At the MACE-MPA-0 (machine-learned potential) level, the tetragonal Al2BaPt2 (100) surface (No. 129) (thickness t = 6.6 Å) shows a surface energy of 0.76 J m⁻².
According to MACE-MPA-0 (machine-learned potential), the monoclinic C4HfW3 (010) surface (No. 12) (thickness t = 4.7 Å) has a surface energy of 2.39 J m⁻².
According to PET-OMat-S (machine-learned potential), the cubic AgAl (001) surface (No. 227) (thickness t = 8.0 Å) has a surface energy of 0.94 J m⁻².
According to DFT (PBEsol), the (010) surface of BaWN3 (C2/m) (3.9 Å film) has a surface energy of 0.75 J m⁻².
At the DFT (r2SCAN) level, the hexagonal PtSrZn (10-10) surface (No. 189) (thickness t = 18.8 Å) shows a surface energy of 0.87 J m⁻².
According to DFT (r2SCAN), the cubic Fe3Sn (111) surface (No. 221) (thickness t = 4.3 Å) has a surface energy of 1.27 J m⁻².
According to DFT (r2SCAN), the (10-10) surface of Hf6Sb2As (P-62m) (19.4 Å film) has a surface energy of 1.35 J m⁻².
According to DFT (PBEsol), the tetragonal MnTa2W (110) surface (No. 123) (thickness t = 8.8 Å) has a surface energy of 3.12 J m⁻².